formula; symmetry; method; K0 [GPa]
NaSr₄SiS₄; I4̄, no. 82; r2SCAN; 43
Rh3In5AlTe; Fmm2; PBEsol; 110